Simulation summary

## H-adsorbed hcp Ru(10$\bar{1}$1) surface with one H adatom per surface cell, cut with its top layer 0.34 Å above the next, 105 Å² surface cell
LAK + Boltzmann transport results
remark: the same calculation in r2SCAN missed its lab check
diffuse scattering fraction 1 - p (0 for specular scattering): 0.564
excess resistivity × film thickness per surface, thick-film limit, mean over current directions: 5.07 μΩ cm nm
resistivity increase due to surface scattering times film thickness, per surface, for thick films carrying current along [1$\bar{2}$10]: 4.46 μΩ cm nm
resistivity increase due to surface scattering times film thickness, per surface, for thick films carrying current along [10$\bar{1}$$\bar{2}$]: 5.67 μΩ cm nm
non-specular (diffuse) scattering cross section per defect: 4.0 Å²
Δ(ρt)/n$_{d}$ with n$_{d}$ in nm⁻² (clean surface as reference): 0.36 μΩ cm nm